diffusion of the O vacancy along the Σ5 (310)[001] symmetric tilt grain boundary in rock-salt MgO, Q = 0; GGA-PBEsol (remark: the same calculation in r2SCAN missed its lab check; not relaxed in its magnetic state); segregation energy from the same defect in bulk MgO (negative if bound): -0.61 eV